DFT results

We ran r²SCAN+rVV10 on amorphous Sb11Se89 (remark: a learned potential made the glass) and found that its density (d) is 4.496 g/cc, its Young's modulus E is 13.6 GPa, its mean coordination is 2.16, its bond length (mean) is 2.456 Å and its formation energy per atom (E_form) is 0.0314 eV/atom.
We ran r²SCAN+rVV10 on amorphous Sb41Ge27Se32 (remark: a learned potential made the glass) and found that its density (d) is 5.394 g/cc, its Young's modulus E is 31.4 GPa, its mean coordination is 3.04, its bond length (mean) is 2.649 Å and its formation energy per atom (E_form) is -0.0182 eV/atom.
We ran r²SCAN on melt-quenched amorphous FeSiB (atomic ratio Fe:Si:B = 65:10:25) (remark: a learned potential made the glass) and found that its density (d) is 6.840 g/cc, its mean coordination is 11.9, its bond length (mean) is 2.429 Å and its formation energy per atom (E_form) is -0.0436 eV/atom.
We ran r²SCAN on melt-quenched amorphous FeNiZr (atomic ratio Fe:Ni:Zr = 54:35:11) (remark: a learned potential made the glass) and found that its density (d) is 7.961 g/cc, its mean coordination is 12.5, its bond length (mean) is 2.620 Å and its formation energy per atom (E_form) is -0.00974 eV/atom.
We ran r²SCAN+rVV10 on glassy Zn19.6In16.6Zr6.4O57.4 (remark: a learned potential made the glass) and found that its density (d) is 6.111 g/cc, its Young's modulus E is 102 GPa, its mean number of nearest neighbours around a cation is 5.06, its bond length (mean) is 2.087 Å and its formation energy per atom (E_form) is -2.02 eV/atom.
We ran r²SCAN+rVV10 on amorphous Si66Al17B17 oxynitride with 32% N (remark: a learned potential made the glass) and found that its density (d) is 2.503 g/cc, its Young's modulus E is 111 GPa, its mean number of nearest neighbours around a cation is 3.85, its bond length (mean) is 1.659 Å and its formation energy per atom (E_form) is -2.24 eV/atom.
When melt-quenched amorphous CoZrY (atomic ratio Co:Zr:Y = 80:13:7) is calculated with r²SCAN (remark: a learned potential made the glass), the density (d) is 7.973 g/cc, the mean coordination is 12.3, the bond length (mean) is 2.671 Å and the formation energy per atom (E_form) is -0.0129 eV/atom.
We ran r²SCAN+rVV10 on amorphous Sb13Se48Te39 (remark: a learned potential made the glass) and found that its density (d) is 5.269 g/cc, its Young's modulus E is 18.5 GPa, its bond length (mean) is 2.655 Å and its formation energy per atom (E_form) is 0.0184 eV/atom.
When glassy Zn21.1Ga16.4Sn5.6O56.9 is calculated with r²SCAN+rVV10 (remark: a learned potential made the glass), the density (d) is 5.602 g/cc, the Young's modulus E is 100 GPa, the mean number of nearest neighbours around a cation is 4.54, the bond length (mean) is 1.960 Å and the formation energy per atom (E_form) is -1.77 eV/atom.
When glassy GaTeSe (atomic ratio Ga:Te:Se = 17:28:55) is calculated with r²SCAN+rVV10 (remark: a learned potential made the glass), the density (d) is 4.937 g/cc, the Young's modulus E is 19.5 GPa, the mean coordination is 2.53, the bond length (mean) is 2.512 Å and the formation energy per atom (E_form) is -0.196 eV/atom.
We ran r²SCAN+rVV10 on glassy Si29.5B9.7Ba3O20.2N37.6 (remark: a learned potential made the glass) and found that its density (d) is 2.944 g/cc, its Young's modulus E is 143 GPa, its mean number of nearest neighbours around a cation is 4.04, its bond length (mean) is 1.834 Å and its formation energy per atom (E_form) is -1.64 eV/atom.
When glassy Ta12.2Hf11.5Al9.2O67.2 is calculated with r²SCAN+rVV10 (remark: a learned potential made the glass), the density (d) is 7.475 g/cc, the Young's modulus E is 130 GPa, the mean number of nearest neighbours around a cation is 5.72, the bond length (mean) is 1.995 Å and the formation energy per atom (E_form) is -3.31 eV/atom.